{"compound": "hexagonal tungsten disilicide", "space_group": "P6222", "method": "HSE06 with spin-orbit coupling where it matters, at 300 K", "conduction-band DOS effective mass from HSE06 [m_e]": 0.84}
{"compound": "Zn2HgMg2Se5", "space_group": "I-4m2", "method": "phonons at Γ and the response to a field (r²SCAN+rVV10)", "εs (AMSET input)": 10.6, "effective POP energy [meV]": 18}
{"compound": "ZnSr2Li2", "space_group": "C2/c", "method": "r²SCAN+rVV10", "shear modulus [GPa]": 7, "E-modulus [GPa]": 19}
{"compound": "Sc3BO6", "space_group": "Pnma", "method": "r²SCAN+rVV10", "density [g/cm³]": 3.73, "energy above the lowest-energy combination of other phases [meV per atom]": 35, "cohesive energy [eV/atom]": 7.17}
{"compound": "stannite Cu2HgGeTe4", "space_group": "I-42m", "system": "(110) surface", "method": "r²SCAN+rVV10", "specific surface energy [J/m^2]": 0.50}
{"compound": "Ga2CuAgO4 (21-30) surface", "space_group": "P-6m2", "method": "DFT (r2SCAN)", "specific surface energy [J/m^2]": 1.09}
{"compound": "In2ScSe4", "space_group": "R-3m", "method": "DFT (r2SCAN)", "electrical resistivity due to phonon scattering at 300 K in the direction of highest conductivity (r²SCAN plus any spin-orbit coupling correction) [μΩ cm]": 289.63}
{"compound": "Pd9ZnSb2", "space_group": "P4/mmm", "system": "(001) surface", "method": "DFT (r2SCAN)", "specific surface energy [J/m^2]": 1.36}